formula & symmetry & case & method & result \\
\hline
CaPd2Zn2 & I4/mmm, No. 139 & - & HSE06 & lowest optical phonon at the zone centre (negative if imaginary) 76.40 cm⁻¹ \\
ordered HfS1.5Te0.5 & P3m1, No. 156 & - & r²SCAN+D3(BJ) & lowest optical phonon at the zone centre (negative if imaginary) 21.05 cm⁻¹ \\
Ba4PTe2I & I4/mmm, No. 139 & - & PBEsol & lowest optical phonon at the zone centre (negative if imaginary) 36.69 cm⁻¹ \\
HfTiNbZn & P4mm & - & PBEsol & lowest optical phonon at the zone centre (negative if imaginary) 120.8 cm⁻¹; resistivity from phonons at 300 K (in the basal plane) 33.11 μΩ cm; resistivity from phonons at 300 K (along c) 69.36 μΩ cm; electron-phonon coupling constant λ 0.828; electrons' mean free path at 300 K 2.317 nm \\
YZrAu2Ge2 & P3m1, No. 156 & - & MACE-MPA-0 (machine-learned potential) & lowest optical phonon at the zone centre (negative if imaginary) 67.44 cm⁻¹ \\
CaPdH2 & R-3m & - & PET-OMat-S (machine-learned potential) & lowest optical phonon at the zone centre (negative if imaginary) 125.9 cm⁻¹ \\
ZrNbAs & I4/mmm, No. 139 & - & PET-OMat-S (machine-learned potential) & lowest optical phonon at the zone centre (negative if imaginary) 106.0 cm⁻¹ \\
Cs4AuCuAs2 & C2/m, No. 12 & - & r²SCAN & lowest optical phonon at the zone centre (negative if imaginary) 34.07 cm⁻¹ \\
ordered PbS0.4Se0.6 & I4/mmm, No. 139 & - & r²SCAN & lowest optical phonon at the zone centre (negative if imaginary) -40.13 cm⁻¹ \\
CsNa2CuO2 & I4/mmm, No. 139 & - & PBEsol & lowest optical phonon at the zone centre (negative if imaginary) 39.95 cm⁻¹; mean electronic relative permittivity 3.976; long-wavelength refractive index (mean over directions) 1.994; birefringence (extraordinary less ordinary index) 0.016 \\
HfNb4 & R-3m, No. 166 & - & HSE06 & lowest optical phonon at the zone centre (negative if imaginary) 82.97 cm⁻¹ \\
Sr2MgI6 & C2/m, No. 12 & - & r²SCAN+rVV10 & lowest optical phonon at the zone centre (negative if imaginary) 15.90 cm⁻¹ \\
InAl2NP2 & Imm2, No. 44 & at 2 GPa & PBEsol & lowest optical phonon at the zone centre (negative if imaginary) 122.6 cm⁻¹; mean lattice thermal conductivity at 300 K 27.34 W/(m K); mean lattice thermal conductivity at 300 K with a single isotope of each element 27.41 W/(m K) \\
ordered SrRu2Si1.5Ge0.5 & Amm2, No. 38 & at 7.5 GPa & r²SCAN & lowest optical phonon at the zone centre (negative if imaginary) 128.8 cm⁻¹ \\
YGaSe3 & R3m, No. 160 & - & MACE-MPA-0+D3(BJ) (machine-learned potential) & lowest optical phonon at the zone centre (negative if imaginary) 45.08 cm⁻¹ \\
MnCo2FeN & P4/mmm, No. 123 & - & PET-OMat-S (machine-learned potential) & lowest optical phonon at the zone centre (negative if imaginary) 115.5 cm⁻¹ \\
W2PtPd3 & Pmm2, No. 25 & - & PET-MAD-S 1.6 (machine-learned potential) & lowest optical phonon at the zone centre (negative if imaginary) 65.98 cm⁻¹ \\
K2HgPbO4 & P2/m, No. 10 & - & LDA & lowest optical phonon at the zone centre (negative if imaginary) 50.96 cm⁻¹ \\
BaRh2In & R-3m & - & PET-OMAD-S (machine-learned potential) & lowest optical phonon at the zone centre (negative if imaginary) 50.19 cm⁻¹ \\
ZrTi2Pd3Si3 & P3m1, No. 156 & - & PBEsol & lowest optical phonon at the zone centre (negative if imaginary) 83.72 cm⁻¹ \\
ordered AgIn0.5Ga0.5F3 & C2/m, No. 12 & on the lattice of Ag2AuGaF6 & PET-MAD-S 1.6 (machine-learned potential) & lowest optical phonon at the zone centre (negative if imaginary) -34.27 cm⁻¹ \\
ruthenium diselenide (RuSe2) & C2/m, No. 12 & +2.4% shear strain between [001] and [010] & r²SCAN+D3(BJ) & lowest optical phonon at the zone centre (negative if imaginary) 105.2 cm⁻¹ \\
Heusler Co2MnGa & Fm-3m, No. 225 & - & r²SCAN & lowest optical phonon at the zone centre (negative if imaginary) 228.7 cm⁻¹ \\
Y2C3N6 & C2/m & -4.5% biaxial strain in the (001) plane, other dimensions held & HISS & lowest optical phonon at the zone centre (negative if imaginary) 122.2 cm⁻¹ \\